DFT results

We ran PW91 on the (100) surface plane of pyrolusite (manganese(IV) oxide) (4.5 Å thick layer) (remark: not the ground state) and found that its surface formation energy is 1.0 J m-2.
When the (11-20) surface plane of CoNiSi4 (R-3m) (7.5 Å thick layer) is calculated with r2SCAN+rVV10 (remark: doubtful: it includes the strain energy of another functional's geometry), the surface formation energy is 1.9 J m-2.
When the (001) surface plane of scandium orthoaluminate perovskite (7.5 Å thick layer) is calculated with LDA (remark: doubtful: it includes the strain energy of another functional's geometry), the surface formation energy is 2.2 J m-2.
When the (11-20) surface of NiAg (P-6m2) (8.1 Å film) is calculated with EAM (force field), the surface formation energy is 1.2 J m-2.
When the (100) surface plane of ZrSi2-type hafnium disilicide (5.5 Å thick layer) is calculated with PBEsol, the surface formation energy is 2.2 J m-2.
We ran PBE on the (111) surface plane of fluorite-type cobalt disilicide (Fm-3m) (9.2 Å thick layer) (remark: doubtful: it includes the strain energy of another functional's geometry) and found that its surface formation energy is 1.5 J m-2.
When the (100) surface plane of Ru3Rh4 (C2/m) (8.9 Å thick layer) is calculated with PET-OMAD-S (machine-learned potential), the surface formation energy is 2.8 J m-2.
When the (11-20) surface plane of ordered In0.5Al0.5As0.5Sb0.5 (R3m) (5.8 Å thick layer) is calculated with PET-MAD-S 1.6 (machine-learned potential) (remark: doubtful: the cell's symmetry or starting geometry may have kept it from a lower structure), the surface formation energy is 0.5 J m-2.
We ran MACE-MPA-0 (machine-learned potential) on the (10-10) surface plane of greenockite (cadmium monosulfide) (10.9 Å thick layer) and found that its surface formation energy is 0.3 J m-2.
We ran PBEsol on the (010) surface plane of WMo2 (Cmmm) (20.0 Å thick layer) and found that its surface formation energy is 3.3 J m-2.
When the (10-11) surface plane of mitrofanovite Pt3Te4 (R-3m) (6.9 Å thick layer) is calculated with PET-OMat-S (machine-learned potential), the surface formation energy is 0.5 J m-2.
When the (110) surface of Sc3InAlN5 (I4mm) (8.8 Å film) is calculated with PET-OMat-S (machine-learned potential), the surface formation energy is 0.9 J m-2.